Simulation summary

- Ir2K3MgO9 (P63/mmc): HSE06 computed band-gap energy 0.5 eV
- La3Pt2Cu2Ge4 (Immm): r2SCAN L* (CIELAB colour) 72, a* -2, b* 5, metric chroma C*_ab 6
- Fe2Rh3 (I4/mmm): r2SCAN spectral reflectance R(λ) at 450 nm 58 %, spectral reflectance R(λ) at 550 nm 58 %, spectral reflectance R(λ) at 633 nm 60 %, spectral reflectance R(λ) at 650 nm 61 %
- ZrTi2Ni4As4 (Pm): r2SCAN K_0 148 GPa
- Tl2SrMnF6 (Pmmn): r²SCAN+U saturation magnetisation μ_0M_s 0.32 T
- Cl6InRbSr (P-31c): r²SCAN+rVV10 mean atoms-in-molecules (AIM) charge on Rb 0.88 e, mean atoms-in-molecules (AIM) charge on Sr 1.64 e, mean atoms-in-molecules (AIM) charge on In 1.76 e, mean atoms-in-molecules (AIM) charge on Cl -0.71 e
- SbTiZr (P4/nmm): r2SCAN PDOS(E_F) of zirconium 4d orbitals per eV per atom of Zr 0.68, PDOS(E_F) of titanium 3d orbitals per eV per atom of Ti 0.85, PDOS(E_F) of antimony 5s orbitals per eV per atom of Sb 0.005, PDOS(E_F) of antimony 5p orbitals per eV per atom of Sb 0.042
- BGa3Hf5 (P63/mcm): r2SCAN D(E_F) 0.53 per eV per atom
- BaO6Rh2 (P-31m): r2SCAN nearest-neighbour bond length d(Rh–O) 1.94 angstrom, nearest-neighbour bond length d(Ba–O) 2.69 angstrom
- AgF6Ni (P21/c): r²SCAN+U energy above the ground-state hull 34 meV/atom, calculated density 4.70 g/cm^3
- LiNaO4Ti2 (P1): r²SCAN+U shifted to the HSE06 gap long-wavelength limit of the optical refractive index n_∞ 2.09, high-frequency dielectric constant ε_∞ 4.37, index of refraction at 589 nm 2.32, optical anisotropy Δn in the long-wavelength limit 0.355, optical anisotropy Δn (589 nm) 0.745, optical absorption edge at 1 μm⁻¹ (direct transitions only) 2.42 eV
- eriochalcite (CuCl2·2H2O): r²SCAN+rVV10 E_f -1.0 eV/atom [measured: formation enthalpy = -819 kJ/mol for CuCl2(H2O)2 (orthorhombic)]